DFT results

r2SCAN+SOC gives In3RuIr2Mg3 [#189] a density of states within about 0.2 eV of the Fermi level of 0.623 states/eV per atom.
r²SCAN gives GaV3O8 [#8] ([010] axis strained uniaxially by -1.2%) (remark: without LO-TO splitting) a highest zone-center phonon of 940 cm-1.
r2SCAN+D3(BJ) gives BiSbSSe2 [#12] a mean distance from Se to its 3 nearest neighbours of 2.920 Å.
mBEEF predicts that Zn2Li2Ca3P4 [#164] has an electron effective mass of 0.21 m_e.
PBEsol predicts that ordered Mg0.4Zn0.6Te [#119] ([110] axis strained uniaxially by +0.75%) has a lowest optical phonon at the zone centre (negative if imaginary) of 31.51 cm⁻¹, a mean electronic relative permittivity of 7.519 and a long-wavelength refractive index (mean over directions) of 2.742.
PBEsol gives PtNiCu2 [#123] an elastic constant C33 of 262.8 GPa, an elastic constant C44 of 103.1 GPa, a Poisson's ratio (Hill average) of 0.352, a longitudinal speed of sound in a polycrystal of 4.836 km/s, a transverse speed of sound in a polycrystal of 2.308 km/s and an elastic Debye temperature of 336.8 K.
N12 predicts that HgPb2SSe2 [#156] has a hole mass (harmonic mean over directions) of 0.675 m_e.
r2SCAN+SOC predicts that Pd2Re [#63] has a volume of 14.6 Å³/atom.
PET-OMat-S (machine-learned potential) predicts that AgCuLa2 [#160] (remark: without LO-TO splitting) has a highest zone-center phonon of 123 cm-1.
LDA (VWN) predicts that Au5Mn [#189] (at a pressure of 3 GPa) has a magnetic moment of 0.70 μB/atom.
r2SCAN+D3(BJ) gives ordered In0.5Ga0.5Se0.5Te0.5 [#156] (ε_biax = -1.5% in the (0001) plane) a lattice constant a of 3.979 Å, a lattice constant c of 17.16 Å, a density of 5.518 g/cm³, a mean distance to the nearest neighbour of 2.616 Å, a shortest distance from Se to its first shell of neighbours of 2.535 Å and a longest distance from Se to its first shell of neighbours of 2.635 Å.
r²SCAN gives In4Ga2P3Bi3 [#25] a density of 6.176 g/cm³, a mean distance to the nearest neighbour of 2.638 Å, a lattice constant a of 4.354 Å, a lattice constant b of 4.361 Å, a lattice constant c of 18.67 Å and a mean distance from the Bi site to its 4 nearest neighbours of 2.811 Å.
r²SCAN predicts that ordered Mg0.2Zn0.8S0.2Se0.8 [#119] (under uniaxial strain of +2% in the [001] direction, other dimensions fixed) has a calculated band gap of 2.11 eV.
rVV10 predicts that BaIn2Cl2Br2 [#12] (at the lattice parameters of In2PbCl2Br2) has a mean distance to the nearest neighbour of 3.034 Å and a mean distance from the Ba site to its 6 nearest neighbours of 3.051 Å.
PBEsol+D3 gives Bi2Sr3BaO [#71] a bulk modulus of 41 GPa.
PBEsol gives NaCs3S [#221] (remark: doubtful) a static dielectric constant of 19.5.
PBEsol gives SrSbBiO6 [P312] an elastic Debye temperature of 346.2 K.
r²SCAN gives SnPb3O [#221] (remark: without LO-TO splitting) a highest zone-center phonon of 70 cm-1.
r2SCAN+D3(BJ) predicts that GaAuTe2 [#1] has a volume of 29.4 Å³/atom.
PBEsol predicts that ordered Cs0.5Rb0.5MgAs [#99] has a lowest optical phonon at the zone centre (negative if imaginary) of 63.35 cm⁻¹.
HSE06 gives IrAgCs2Cl6 [#225] a volume of 27.3 Å³/atom.
PBEsol predicts that ZrSiC2 [#186] (remark: doubtful) has a static dielectric constant of 23.9.
HSE06 gives α-quartz GeO2 [#152] a calculated band gap of 5.48 eV. Experimentally, it has a band gap of 6.6 eV (hexagonal, quartz type).
rMS-RPBEl gives HfSb2 [P4/nmm] (+4.5% shear strain between [110] and [001]) a density of states within about 0.2 eV of the Fermi level of 0.343 states/eV per atom, an energy relative to the unstrained cell of 4.016 meV/atom and a shear stress of 1.275 GPa.
PBEsol predicts that ordered Sn0.1Ge0.9 [#119] has a lowest optical phonon at the zone centre (negative if imaginary) of 48.40 cm⁻¹.
r²SCAN gives Y3AsTe2 [#164] a calculated band gap of 0.00 eV.
PBEsol predicts that BaAg2Ge2 [I4/mmm] has a lowest optical phonon at the zone centre (negative if imaginary) of 46.83 cm⁻¹.
r²SCAN gives CsNaCdTe2 [I-4m2] a density of 4.721 g/cm³, a mean distance to the nearest neighbour of 3.186 Å, a lattice constant a of 4.816 Å, a lattice constant c of 15.88 Å and a mean distance from the Te site to its 4 nearest neighbours of 2.964 Å.
PBEsol gives Mg2PH [#166] a density of states within about 0.2 eV of the Fermi level of 0.059 states/eV per atom, an elastic constant C11 of 102.1 GPa, an elastic constant C12 of 61.05 GPa, an elastic constant C13 of 60.97 GPa, an elastic constant C33 of 62.31 GPa and an elastic constant C44 of 72.96 GPa.
r²SCAN gives Al4W [#87] a resistivity times mean free path, ρλ (along c) of 16.87 10⁻¹⁶ Ω m².
PET-OMat-S (machine-learned potential) gives TiPd7 [Fm-3m] (+3% biaxial strain in the (001) plane, other dimensions held) a lowest optical phonon at the zone centre (negative if imaginary) of -26.83 cm⁻¹.
PBEsol gives Pd8Te [#139] ([001] axis strained uniaxially by -1%) a volume of 15.2 Å³/atom.